{"formula": "InGa2PSb2", "sg": "Cm", "xc": "vdW-DF3-opt1", "remark": "doubtful: it includes the strain energy of another functional's geometry", "formation energy [eV per atom]": -0.14}
{"formula": "SrCa₂LaNi", "sg": "#123", "case": "-2.25% biaxial strain in (100), no Poisson relaxation", "xc": "DFT-PBEsol", "computed band gap [eV]": 0.00}
{"formula": "ZrNbAl₄", "sg": "#216", "xc": "PET-OMat-S (machine-learned potential)", "longitudinal speed of sound in a polycrystal [km/s]": 7.001, "transverse speed of sound in a polycrystal [km/s]": 4.246, "elastic Debye temperature [K]": 544.8}
{"formula": "Lu₂Al₂GaN₅", "sg": "#166", "case": "-2.4% uniaxial deformation along [1-100]", "xc": "DFT-HSE06", "computed band gap [eV]": 2.10}
{"formula": "MoAu", "sg": "#67", "xc": "DFT-PBEsol", "remark": "without LO-TO splitting", "highest zone-center phonon [cm⁻¹]": 228}
{"formula": "ordered W₀.₅Mo₀.₅", "sg": "#227", "xc": "EAM (force field)", "volume [Å³ per atom]": 15.9}
{"formula": "TaMoVCrC₂", "sg": "#99", "xc": "LAK", "computed band gap [eV]": 0.00}
{"formula": "W₃MoSe₂Te₆", "sg": "#156", "case": "uniaxial strain ∥ [1-100]: +2.4%, transverse dimensions constant", "xc": "r2SCANh", "computed band gap [eV]": 0.50}
{"formula": "MnCo₃Ga₄", "sg": "#123", "xc": "rVV10", "density of states within about 0.2 eV of the Fermi level [states/eV per atom]": 0.445, "spin polarisation near the Fermi level [%]": -0.14, "largest spin moment on one atom [μB]": 2.413}
{"formula": "YAgGa₂Al", "sg": "#22", "xc": "DFT-r2SCAN", "volume [Å³ per atom]": 18.9}
{"formula": "TiPtSi", "sg": "#189", "xc": "DFT (LDA)", "remark": "doubtful: it includes the strain energy of another functional's geometry", "formation energy [eV per atom]": -1.01}
{"formula": "Ta₂Nb₂AsP₃", "sg": "#25", "xc": "r2SCAN+D3(BJ)-ATM+SOC", "computed band gap [eV]": 0.00}